First-principles data

## Mn2FeB2 (Cmmm)
PBEsol results
frequency of the lowest Γ-point optical mode (negative values denote imaginary frequencies): 192.8 cm⁻¹

## ordered In0.4Al0.6P (I-4m2, No. 119), at a pressure of 3 GPa
GFN1-xTB (tight binding) results
atomic volume: 22.5 Å3/atom